When SrCaZn2Cl8 (space group I-4, #82) (under +1.8% shear between [001] and [110]) is calculated with optB88-vdW, the theoretical min. direct gap is 4.351 eV. We ran vdW-DF2 on K2CaTiS4 (space group P2/m, #10) (remark: without LO-TO splitting) and found that its maximum zone-center phonon frequency (no LO-TO splitting) is 285 1/cm. When InGa3AlN5 (space group Imm2, #44) is calculated with PET-OMat-S (machine-learned potential) (remark: without LO-TO splitting), the maximum zone-center phonon frequency (no LO-TO splitting) is 713 1/cm. When NbAgCo4 (space group F-43m, #216) is calculated with MACE-MPA-0 (machine-learned potential), the E_f is 0.0 eV/atom. We ran PBEsol on TiRh4Zn2Mg (space group P4/mmm, #123) (keeping the TiRh4Zn2Al lattice) and found that its resistivity ρ at 300 K is 9 uOhm cm. We ran PBEsol on ZnIn4As4Se (space group R3m, #160) and found that its bulk modulus B0 is 56 GPa. We ran HSE06+BSE on zinc-blende gallium(III) nitride (-1.6% (001) biaxial strain) and found that its 589 nm refractive index with excitonic contributions included is 2.511. In experiments on unstrained GaN (cubic, F-43m), the refractive index is 2.398 (at 589 nm). We ran PBEsol on Zn8SeTe7 (space group P-42m, #111) and found that its mass per unit volume is 5.712 g cm⁻³, its mean NN distance is 2.575 Å, its a-axis length is 6.014 Å, its cell parameter along the c axis is 12.02 Å and its average of the 4 shortest interatomic distances from the Zn site is 2.604 Å. When La3CuSnSe7 (space group P63, #173) is calculated with PBEsol, the lowest zone-centre optic mode frequency (negative when imaginary) is 41.31 1/cm. We ran HSE06 on Mg3Al2Se6 (space group R3, #146) and found that its a-axis length is 7.175 Å, its cell parameter along the c axis is 19.70 Å, its mass per unit volume is 3.408 g cm⁻³, its mean NN distance is 2.431 Å and its mean interatomic distance between magnesium and its 4 nearest neighbouring atoms is 2.567 Å. When MgLaPt2Al2 (space group P-3m1, #164) is calculated with SevenNet-l3i5 (machine-learned potential) (remark: without LO-TO splitting), the maximum zone-center phonon frequency (no LO-TO splitting) is 279 1/cm. We ran PBEsol+D3(BJ) on CsGeO6I (space group P312) and found that its bulk modulus B0 is 62 GPa. When LiTaN2 (space group I-42d, #122) is calculated with PBEsol, the conduction-band effective mass is 0.49 m_e. We ran HSE06 on ZnSe (zinc(II) selenide) (space group P63/mmc, #194) (remark: doubtful) and found that its theoretical min. direct gap is 1.765 eV. Experimentally, ZnSe (F-43m) has a band gap of 2.6 eV (0 K). When Zr2S (space group P63/mmc, #194) (-0.75% uniaxial strain parallel to [0001]) is calculated with r2SCAN, the mean ε_trans is 0.217 %. We ran PBE0 on Cs2ThBr5I (space group I4mm) (+1.6% uniaxial strain along [100]) (remark: without LO-TO splitting) and found that its maximum zone-center phonon frequency (no LO-TO splitting) is 186 1/cm.